DFT results

amorphous Al2O3 with 7.2 OH per nm², reaction O-H* + MoO2Br2 → O-MoO2Br* + HBr at a full inhibitor layer of bis(dimethylamino)dimethylsilane (bound by SiMe2(NMe2)2 + H* → SiC4H12N* + C2H7N; 1.8 per nm²), less one molecule per cell,, 1.11 nm² cell by r2SCAN+rVV10 (remark: not checked against measurements; one patch of a glass that a learned potential made; the slab has a lower form) → apparent barrier (transition state vs. separated reactants) -0.85 eV, barrier height measured from the adsorbed state 0.72 eV, shift of the transition-state energy by the inhibitor, inhibited less uninhibited surface, each at its best site 0.18 eV, reaction energy with the products still adsorbed, referenced to the separated reactants -1.28 eV, net reaction energy with reactants and products at infinite separation -0.87 eV